* DyPtIn (P-62m): r2SCAN meta-GGA mean Bader charge (Dy) 1.63 e, mean Bader charge (Pt) -1.75 e, mean Bader charge (In) 0.11 e
* Na<sub>2</sub>AcPuO<sub>6</sub> (P2<sub>1</sub>/c): r2SCAN+U mean Bader charge (Na) 0.88 e, mean Bader charge (Ac) 2.33 e, mean Bader charge (Pu) 2.76 e, mean Bader charge (O) -1.14 e
* Cs<sub>2</sub>AgAu (Amm2): r2SCAN meta-GGA mean Bader charge (Cs) 0.69 e, mean Bader charge (Ag) -0.54 e, mean Bader charge (Au) -0.85 e
* TiNb<sub>2</sub>P (Cmcm): r2SCAN meta-GGA mean Bader charge (Ti) 1.13 e, mean Bader charge (Nb) 0.32 e, mean Bader charge (P) -1.78 e
* Ni15GeSi4 (P4/mmm): r2SCAN meta-GGA mean Bader charge (Ni) -0.14 e, mean Bader charge (Ge) 0.23 e, mean Bader charge (Si) 0.46 e
* CaY<sub>5</sub>Au<sub>6</sub> (Cmmm): r2SCAN meta-GGA mean Bader charge (Ca) 1.38 e, mean Bader charge (Y) 1.74 e, mean Bader charge (Au) -1.68 e
* TlSeS<sub>2</sub> (P1): r2SCAN+rVV10 mean Bader charge (Tl) 0.61 e, mean Bader charge (Se) -0.07 e, mean Bader charge (S) -0.27 e
* SnGe<sub>3</sub>O<sub>8</sub> (Immm): r2SCAN meta-GGA mean Bader charge (Sn) 2.66 e, mean Bader charge (Ge) 2.57 e, mean Bader charge (O) -1.30 e